Calculated properties

| Compound | Space group | Case | Theory | Remark | Result |
|---|---|---|---|---|---|
| NiAl | Pm3̄m | interstitial Ar atom, lowest-energy site, Ar coordinated by 4 Ni and 2 Al, relative to Ar gas | r2SCAN+rVV10 on rescaled r2SCAN geometries | not checked against measurements; the small cell strains the interstitial, raising its energy | E_sol (no ZPE) 11.70 eV; ZPE-corrected solution energy (ZPE from r2SCAN) 11.75 eV |
| Mo(110) (clean surface) | - | reaction SiMe(NMe2)3 → C7H20N3Si* + H* (by C-H scission; SiMe(NMe2)3 = tris(dimethylamino)(methyl)silane), 1.12 nm² surface unit cell, gas-phase pressure of 10 Pa | transition-state theory on r2SCAN+rVV10 | this method missed its lab check on sticking probabilities; assumes that the H is carried off; with estimated vibrations | log₁₀ of the net reaction rate per surface site (s⁻¹) at 150 °C, side reactions ignored 4.3; log₁₀ of the net reaction rate per surface site (s⁻¹) at 250 °C, side reactions ignored 4.2; log₁₀ of the net reaction rate per surface site (s⁻¹) at 350 °C, side reactions ignored 4.2; log₁₀ of the net reaction rate per surface site (s⁻¹) at 450 °C, side reactions ignored 4.1 |
| Si₅H₁₂/α-cristobalite SiO₂(101), single-silanol density 4.9 nm⁻² | - | undissociated, 0.61 molecules/nm² | rev-vdW-DF2//r2SCAN+rVV10 | the same calculation in r2SCAN+rVV10 missed its lab check | adsorption energy (negative if bound) -0.50 eV |
| non-crystalline InGaZnO₄ | - | O atom (neighbours Zn at 1.89 Å (which has 4 O), Ga at 1.97 Å (4 O), In at 2.37 Å (6 O), In at 2.37 Å (6 O); 1.89 Å from the defect) at an O vacancy (charge 0; the missing O was bonded to 1 In and 2 Ga; nearest metals Ga at 1.6 Å, Ga at 1.8 Å, In at 2.3 Å, Zn at 2.9 Å and Zn at 3.0 Å), broadening of 1 eV, energy axis shifted so the ZnO peak matches experiment | r2SCAN with half a core hole | not checked against measurements; a learned potential made the glass | O K-edge XANES peak height (absolute cross section, peak 1 of 4) 1.18 Mb; O K-edge XAS intensity at the top of peak 2 of 4 (as a cross section) 0.70 Mb; O K-edge absorption cross section at the 3rd of 4 peaks 0.92 Mb; O K-edge XAS intensity at the top of peak 4 of 4 (as a cross section) 0.43 Mb |
| scission of surface-bound CH₃C(C)CHCC into surface-bound CH₃C(C)CHC and a carbon adatom on Ru(0001) | - | - | harmonic transition-state theory on r2SCAN+rVV10//rev-vdW-DF2 | the same calculation in rev-vdW-DF2 missed its lab check on barriers | log10 k_fwd (s⁻¹) at 200 °C 0.1; log10 k_fwd (s⁻¹) at 300 °C 2.4; log10 k_fwd (s⁻¹) at 400 °C 4.0; log10 of the site-normalized backward rate constant in s⁻¹ at unit coverages, 300 °C -3.4 |
| Au | Fm3̄m | (111) cleavage with In replacing Au atoms at the fracture plane, In areal density 3.39 nm⁻², i.e. 1 per 4 in-plane primitive cells, uncharged cell, interlayer spacing 2.38 Å at the cut | DFT-r2SCAN | - | energy per unit area to pull the two halves far apart without relaxation 1.499 J/m^2 |
| hydroxylated (0001) surface of α-Al₂O₃ with a bridging OH density of 15.3 nm⁻² | - | reaction O-H* + SiH2(NEt2)2 → O-SiH2(NEt2)* + HNEt2 (first ligand exchange), in-plane supercell area 1.37 nm² | transition-state theory on ωB97M-V//r2SCAN+rVV10 | r2SCAN+rVV10 missed its lab check on barriers | log10(k/s⁻¹) from the adsorbed state at 100 °C 3.1; log10(k/s⁻¹) from the adsorbed state at 200 °C 4.9; log10(k/s⁻¹) from the adsorbed state at 300 °C 6.2; log10(k/s⁻¹) from the adsorbed state at 400 °C 7.0 |
| β-Si₃N₄(0001) with surface densities of 6.0 nm⁻² for NH₂ and 6.0 nm⁻² for NH | - | band of the rock of NH2 bonded to Si (one mode per cell) at the reacting site before the step N-HfCl3* + NH3 → N-HfCl2(NH2)* + HCl (earlier: HfCl4 binds at N-H and loses Cl as HCl), 1.5 nm² per periodic cell | DFT-PBEsol | not checked against measurements; less sure, as it couples to atoms that were held | absolute IR intensity A per cell (E-field perpendicular to the surface) 4.6 km/mol |
| (2×1) Si(001) with H termination everywhere else | - | band of the twist of SiH2 bonded to two Si (one mode per cell) at the reacting site before the step Cl* + H* → HCl(g) (with one atom from each of two neighbouring top atoms that aren't dimerised (SiH-Cl and SiH-H); each site atom also has an outer H), 2.4 nm² per periodic cell | r2SCAN+rVV10 | - | vibrational frequency in the harmonic approximation 601 cm-1; ω_harm (D in place of H) 426 cm-1 |
| the reaction NH3* + I* → NH2* + HI* on N-terminated ε-TaN(10-11) | - | - | harmonic transition-state theory on rev-vdW-DF2 | this method missed its lab check on barriers | log₁₀(k1/s⁻¹), forward step, per site with θ = 1 for each adsorbed reactant, T = 200 °C -9.6; log₁₀(k1/s⁻¹), forward step, per site with θ = 1 for each adsorbed reactant, T = 300 °C -5.8; log₁₀(k1/s⁻¹), forward step, per site with θ = 1 for each adsorbed reactant, T = 400 °C -3.1; log10 of the site-normalized backward rate constant in s⁻¹ at unit coverages, 300 °C 4.7 |
| the gas-phase insertion NbI5 + SiCl2 → Nb(SiCl2I)I4 | - | - | collision theory for hard spheres 5 Å across | not checked against measurements; no saddle was found, and the real rate may be far lower; may be far slower at low pressure; a second search found a slower path, over a saddle | log10 of an upper limit on the rate constant (cm³ molecule⁻¹ s⁻¹) at 100 °C in the high-pressure limit -9.6; log10 of an upper limit on the rate constant (cm³ molecule⁻¹ s⁻¹) at 200 °C in the high-pressure limit -9.6; log10 of an upper limit on the rate constant (cm³ molecule⁻¹ s⁻¹) at 300 °C in the high-pressure limit -9.5; log10 of an upper limit on the rate constant (cm³ molecule⁻¹ s⁻¹) at 400 °C in the high-pressure limit -9.5 |
| reaction RhCp(CO)2* → RhCp(CO)* + CO* on Rh(111) precovered with 5.1 H per nm² | - | slab cell with a surface area of 1.57 nm² | harmonic transition-state theory on r2SCAN+rVV10//rev-vdW-DF2 | the same calculation in rev-vdW-DF2 missed its lab check on clean surfaces' barriers; the slab's lower magnetic state isn't used; may be too fast, as any rise to the separated fragments isn't counted | log10 k_fwd (s⁻¹) at 200 °C 11.6; log10 k_fwd (s⁻¹) at 300 °C 11.8; log10 k_fwd (s⁻¹) at 400 °C 12.0; log10 γ (reaction probability per gas-phase collision with the surface, no blocking by the layer, 300 °C) 0.0 |
| Ta | Im3̄m | substitutional Ga solute on the Ta site at a coherent (112) twin boundary, translated along the interface relative to the ideal geometry | RPBE on r2SCAN geometries | not checked against measurements; the reference site may not be converged | segregation energy at the site closest to the fault plane (negative = bound) -0.091 eV |
| gamma-TiCu | P4/nmm | - | r2SCAN + Boltzmann transport with electron-phonon scattering | this method missed its lab check on Hall coefficients for a constant mean free path | ordinary Hall coefficient R0 at 295 K in a weak field parallel to a (negative for electron-like carriers) 0.137 ×10⁻¹⁰ m³/C; ordinary Hall coefficient R0 in the low-field limit (T = 295 K, H ∥ c, negative for electrons) 0.692 ×10⁻¹⁰ m³/C; ordinary ⟨RH⟩ (295 K, B → 0, orientation average) 0.322 ×10⁻¹⁰ m³/C; lattice-scattering-limited Hall mobility at 295 K based on averages over directions 1.7 cm²/Vs |
| gaseous P4 | - | name: tetraphosphorus | ωB97M-V without VV10//ωB97X-D3(BJ) | - | permanent dipole moment 0.00 D; α_iso (static, electronic) 13.5 Å³ |
| Pca2_1 HfO₂ (111) slab in vacuum (5 cation layers) | - | slab at -1.5% equibiaxial strain, polar axis along [001], coverage of 1 OH⁻ (positive face) and 1 H⁺ (negative face) per 44 Å² | r2SCAN+rVV10 | not checked against measurements | distance between cation planes 1 and 2, counting from the positively polarised side 2.982 angstrom; distance between cation planes 2 and 3, counting from the positively polarised side 2.969 angstrom; distance between cation planes 3 and 4, counting from the positively polarised side 2.980 angstrom; distance between cation planes 4 and 5, counting from the positively polarised side 2.966 angstrom |